crystal & space group & system & functional & calculated band gap [eV] \\
\hline
GePb$_5$C$_2$ & Pmm2 & - & LAK & 0.00 \\
SrLaCdIn & F-43m & - & HSE12s & 0.00 \\
TaMoPtNi & Pmmm & - & HSE06 hybrid DFT & 0.00 \\
Cu2SiS2Te & Imm2 & at 4 GPa & HSE06 hybrid DFT & 1.59 \\